First-principles data

α-quartz silica, nearest-neighbor Al_Si–Mg_Si pair, defect charge of -1; r2SCAN (remark: such values missed their lab check); initial-state O 1s binding-energy shift from the perfect crystal (one atom 3.1 Å from the defect's centre): -2.73 eV; initial-state Si 2p binding-energy shift from the perfect crystal (one atom 3.5 Å from the defect's centre): -1.19 eV; initial-state O 1s binding-energy shift from the perfect crystal (one atom 3.5 Å from the defect's centre): -0.40 eV; initial-state Si 2p binding-energy shift from the perfect crystal (one atom 3.8 Å from the defect's centre): -0.88 eV; initial-state Si 2p binding-energy shift from the perfect crystal (one atom 3.9 Å from the defect's centre, the lower in value of 2 sorts there): -1.63 eV; initial-state Si 2p binding-energy shift from the perfect crystal (one atom 3.9 Å from the defect's centre, the higher in value of 2 sorts there): -1.10 eV
InGaZnO4 [P2/m], Se on O's site, Ga and Zn ordered in rows, charge 0, on the O site with 1 Ga at 1.94 Å and 3 In at 2.21 to 2.23 Å; r2SCAN (remark: such values missed their lab check); initial-state O 1s binding-energy shift from the perfect crystal (one atom 5.2 Å from the defect's centre): -0.21 eV; initial-state O 1s binding-energy shift from the perfect crystal (mean over 3 atoms 5.3 Å from the defect's centre): -0.19 eV
baddeleyite-type hafnium oxide, nearest-neighbor C_O–F_O pair, charge state -1, at two O sites coordinated by 4 Hf at 2.14–2.25 Å and 3 Hf at 2.04–2.14 Å, respectively; r2SCAN (remark: such values missed their lab check); initial-state O 1s binding-energy shift from the perfect crystal (one atom 3.3 Å from the defect's centre): -0.20 eV; initial-state O 1s binding-energy shift from the perfect crystal (one atom 4.0 Å from the defect's centre): -0.08 eV; initial-state O 1s binding-energy shift from the perfect crystal (one atom 4.8 Å from the defect's centre): -0.48 eV
HZO [Pc], nearest-neighbor Ga_Hf–H_i pair, polar orthorhombic phase, alternating Hf/Zr (001) layers, charge state -2; r2SCAN (remark: such values missed their lab check); initial-state O 1s binding-energy shift from the perfect crystal (one atom 1.6 Å from the defect's centre): -0.25 eV; initial-state O 1s binding-energy shift from the perfect crystal (one atom 1.7 Å from the defect's centre): -0.32 eV; initial-state O 1s binding-energy shift from the perfect crystal (one atom 2.2 Å from the defect's centre): -0.26 eV; initial-state O 1s binding-energy shift from the perfect crystal (one atom 2.6 Å from the defect's centre): -0.01 eV; initial-state O 1s binding-energy shift from the perfect crystal (one atom 2.7 Å from the defect's centre): -0.29 eV; initial-state O 1s binding-energy shift from the perfect crystal (one atom 3.0 Å from the defect's centre): -0.14 eV